| Crystal | System | Theory | H-H distance at the transition state (a bond that the reaction forms) [Å] | Si-N distance at the transition state (a bond that the reaction forms) [Å] | N-H distance at the transition state (a bond that the reaction breaks) [Å] | Si-H distance at the transition state (a bond that the reaction breaks) [Å] | Lower bound on the transition state's imaginary frequency [cm-1] |
|---|---|---|---|---|---|---|---|
| (0001) face of β-Si3N4 bearing 6.0 NH2 and 6.0 NH per 100 Å² | reaction N-H* + SiHMe3 → N-SiMe3* + H2 (first ligand exchange), lateral cell size 1.50 nm² | r2SCAN+rVV10 | 1.29 | 1.86 | 1.13 | 1.96 | 633 |